Computed values

Crystal & Space group & System & Method & Remark & Result \\
\hline
hexagonal germania & - & germanium-site aluminum (Al_{Ge}), charge 0, spin 1/2, about C1 symmetry, nucleus: Ge with 4 O at 1.72 to 1.75 Å, 3.97 Å from the atom with the most spin & r²SCAN on HSE06 geometries & HSE06, which gave the structure, may spread the hole too far & nuclear quadrupole coupling constant C_Q of ⁷³Ge 15.1 MHz; spin-up minus spin-down electron count in the atom's Voronoi cell -0.002 electrons \\
α-aluminum oxide & No. 167 & fluorine-germanium pair (F_{O}–Ge_{Al}), charge -1, spin 1/2, about C1 symmetry, nucleus: Ge with 2 O at 1.94 to 1.95 Å, part of the defect and with the most spin & hybrid DFT (HSE06) & this charge is never the stable one & nuclear quadrupole coupling constant C_Q of ⁷³Ge 144 MHz; EFG asymmetry parameter η 0.05; spin-up minus spin-down electron count in the atom's Voronoi cell 0.556 electrons; s-orbital spin population in the atom's PAW sphere 0.015 electrons; PAW-sphere p spin population of the atom 0.389 electrons; atomic d spin population ρ_d (PAW sphere) 0.003 electrons \\